First-principles data

Q: What does VASP (PBEsol, Makov-Payne) give for 3-fold V_O beside the dopant in Sr-doped HfO₂ (4 nm) on SiO₂ (3 nm)?
A: The binding energy is 1.79 eV, the memory window is 3.16 V, the log10 of the retention time in s is 4.26 and the log10 of the erase time in s is -3.08.